HSE06 on r2SCAN geometries gives an In atom (bonded to 6 O at 2.11 to 2.30 Å) in amorphous In-Ga-Zn-O (In:Ga:Zn = 1:2:1) (quenched structure 1, no defects) (remark: such values missed their lab check, which had only other elements; a learned potential made the glass) a ¹¹⁵In quadrupolar coupling constant C_Q of -96 MHz.
PBEsol ΔSCF on r2SCAN+rVV10 geometries gives a C atom (bonded to 3 H and C) of intact adsorbed BuNH2 on bare Ru(0001) slab (adsorbed at an areal density of 0.99/nm²) (remark: not checked against measurements) a core-level C 1s binding-energy shift (relative to C bonded to 3 H and C in gaseous BuNH2, after adding the adsorbate-free surface's work function) of -0.97 eV.
LDA on r2SCAN geometries predicts that shear displacement of 1/6[11-2] across the (111) slip plane in tetragonal CuAu in P4/mmm (remark: not checked against measurements) has a generalised stacking fault energy at complete slip, with relaxation restricted to the normal direction of 237 mJ/m².
RPBE gives a single Nb atom adsorbed on clean TiN(100) (remark: the same calculation in r2SCAN+rVV10 missed its lab check on metal adatoms; the program warned about an electronic state) a ΔE_ads from the free atom (negative = exothermic) of -2.831 eV.
transition-state theory on r2SCAN+rVV10 gives the etch step H2O2(g) → H2O (near the surface, with no covalent bond to it) + O (on its neighbour Si), with the surface's Si-Si parted (the first reaction of H2O2 near the C-Si dimer bond of (*Si)2(*SiH)CH; C in place of the reacting Si atom) on Si(100)-(2×1), with one H on each dimer atom (1.18 nm² cell) (remark: this method missed its lab check on barriers; another bond may react more easily) a log10 of the rate of passing over the activation barrier in s⁻¹ per available site, gas reactant at 1 Torr, 25 °C of -0.8, a log10 of the rate of passing over the activation barrier in s⁻¹ per available site, gas reactant at 1 Torr, 250 °C of 0.5, a log10 of the rate of passing over the activation barrier in s⁻¹ per available site, gas reactant at 1 Torr, 600 °C of 1.5, a log10(k/s⁻¹) from the adsorbed state at 25 °C of 3.3, a log10(k/s⁻¹) from the adsorbed state at 250 °C of 7.0 and a log10(k/s⁻¹) from the adsorbed state at 600 °C of 9.0.
RPBE//rev-vdW-DF2 predicts that Co(PF3)2(ads) on Co(0001) (remark: the same calculation in rev-vdW-DF2 missed its lab check; a bond is so stretched that an adsorbate may be little more than its pieces; a ligand is bound by another atom than usual) has a formation energy (reference phases: Co(s), HF(g), PH3(g), H2(g)) of -2.28 eV.
r2SCAN+rVV10 gives the removal of one surface atom as CF4(g) on 4H-SiC(0001), with one H on each top Si atom, after adsorbing 4.1 HF per nm² (0.98 nm² cell) (remark: not checked against measurements; a rebuilt layer, which a real surface needn't reach; an upper bound; on the hexagonally stacked one of this polytype's two terraces) an E_rem, lowest value among the sites found, any ligands sourced from the surface of 10.97 eV.
rev-vdW-DF2 predicts that the reaction RhCp(CO)2* + O* → Rh(cyclo[CCHCHCHCH])(CO)2* + OH* on Rh(111) (remark: this method puts whole depositions too far uphill; a ligand is bound by another atom than usual) has a reaction energy for separately adsorbed reactants and products of -0.59 eV.
DFT-PBEsol predicts that a melt-quenched TaN film of about 5 Å thickness between two fcc Cu(111) crystals (lowest-energy of 3 small samples, listed bottom to top, close-packed rows parallel, both leads aligned) (remark: the same calculation in r2SCAN missed its lab check; a learned potential made the glass; the film has reacted with the leads) has a rigid W_sep at the weakest rigid cut of 2.87 J m⁻², a relaxed work of separation at the weakest rigid cut of 1.95 J m⁻², a rigid W_sep between the lower Cu and the TaN of 3.51 J m⁻² and a rigid work of adhesion of the TaN/top Cu interface of 2.87 J m⁻².
r2SCAN-D4/SMD//B3LYP-D4 predicts that Si-O cleavage by OH⁻(aq) in a borosilicate glass model (cluster: Si(OH)3-OB(OH)3⁻) (1 M etchant, 3 more waters treated explicitly, associative channel) (remark: this method missed its lab check; continuum solvation is poor at so high a charge) has a ΔG of the reactant complex vs. separated reactants (25 °C) of -8.7 kJ mol⁻¹, a ΔG of TS1 for Si-O bond formation at 25 °C with respect to the separate reactants of 55.2 kJ mol⁻¹, a ΔG of the adduct intermediate with respect to the separate reactants at 25 °C of 36.2 kJ mol⁻¹, a free energy of the second transition state (Si–O bond breaking and hydrogen transfer) with respect to the isolated reactants at 25 °C of 44.9 kJ mol⁻¹ and a ΔG(separated reactants → product complex) at 25 °C of 0.2 kJ mol⁻¹.
r2SCAN+rVV10 predicts that an α-In2Se3-type monolayer of Ga2Se3 (at +1% biaxial strain, uniform polarization reversal at fixed lattice, starting with the fourfold metal below and sixfold above, s is the path length over all atoms) (remark: not checked against measurements) has a height of the middle anion above the metals' mean at s = 0.29 Å of 0.36 Å, a height of the middle anion above the metals' mean at s = 0.5 Å of 0.34 Å, a height of the middle anion above the metals' mean at s = 0.74 Å of 0.31 Å, a height of the middle anion above the metals' mean at s = 0.98 Å of 0.27 Å, a height of the middle anion above the metals' mean at s = 1.23 Å of 0.22 Å and a height of the middle anion above the metals' mean at s = 1.59 Å of 0.14 Å.
DFT-HSE06 gives interstitial Al in α-Si3N4 in P31c (remark: a lower state may be missing; the guest may have taken a host atom's site; a charge may not be stable; the host's gap may be too narrow; this method missed its lab check) a (1−/2−) charge transition level above the VBM of 4.77 eV and a (1−/2−) charge transition level below the CBM of 1.36 eV.